{"compound": "NbSe2", "space_group": "P63/mmc, No. 194", "system": "Hf_{Nb} defect (site 1 of 2), 1 out of 12", "method": "r2SCAN+D3(BJ)", "cell length a [angstrom]": 3.491, "lattice parameter c [angstrom]": 24.92, "average nearest-neighbor distance at the 6-coordinate dopant site [angstrom]": 2.624, "change in cell volume per atom [%]": 1.043}
{"compound": "RbKMg2Bi2", "space_group": "P4mm, No. 99", "system": "Cs_{K} defect, 1 out of 4", "method": "RS-DDH", "computed largest eigenvalue gap in the neighborhood of the Fermi level [eV]": 0.939, "computed ε(lowest unoccupied) − ε(highest occupied) [eV]": 0.939}
{"compound": "HfNb2N", "space_group": "P4/nmm", "system": "(100) surface, 9.7 Å film", "method": "mBEEF", "work function [eV]": 3.48}
{"compound": "InGa2AlSe6", "space_group": "C2/c, No. 15", "method": "DFT (LDA)", "V/N [Å3/atom]": 23.0}